{"formula": "CdMg₂N₂", "sg": "I4/mmm, tetragonal", "case": "(1 1 0) slab, 6.6 Å slab", "xc": "r²SCAN+rVV10", "E_vac − E_VBM [eV]": 4.38}
{"formula": "TeSe2", "sg": "C2/m", "xc": "r²SCAN+D3(BJ)", "conduction-band effective mass [m0]": 0.19}
{"formula": "GeSe2", "sg": "I-42d", "case": "Mg substituting for Ge, 1 in 16", "xc": "DFT-r2SCAN", "cell parameter a [Å]": 5.868, "c lattice constant [Å]": 9.728, "average distance from the dopant site to its 4 nearest neighbors [Å]": 2.567, "change in average atomic volume [%]": -1.048}
{"formula": "AlGaNSb", "sg": "Cc, monoclinic", "case": "O_N, 1-in-8 replacement", "xc": "DFT-HSE06", "calculated max. energy gap near E_F [eV]": 0.329, "calculated energy separation between the highest filled and lowest empty states [eV]": 0.000}